Simulation summary

We ran r2SCAN with spin–orbit coupling on KFeHfS3 [P21/m] and found that its magnetic anisotropy constant is 0.068 MJ/m³ and its magnetic anisotropy energy is 0.056 meV per magnetic atom.